PtZr2S3Se3 (space group #146)
functional: LDA
electron effective mass: 0.66 m_0

Cs4MgCdPb2 (space group C2/m)
functional: r²SCAN
electron effective mass: 0.56 m_0

Tl2PuCl6 (space group #164)
functional: PBEsol
remark: doubtful
electron effective mass: 3.29 m_0

WMo3Se8 (space group P-6m2), -1% biaxial strain in the (0001) plane
functional: r2SCAN+D3(BJ)
electron effective mass: 0.55 m_0

C16H11IO (space group #1)
functional: r2SCAN+rVV10
remark: doubtful
electron effective mass: 5.01 m_0

Sc5GaN6 (space group #12), +3% biaxial strain in the (001) plane
functional: MS1
remark: doubtful
electron effective mass: 0.34 m_0

rhombohedral perovskite KNbO3, -4.5% biaxial strain in the (11-20) plane
functional: SCAN+rVV10
electron effective mass: 0.46 m_0

In4GaScAs6 (space group #25)
functional: v2-sregTM
electron effective mass: 0.08 m_0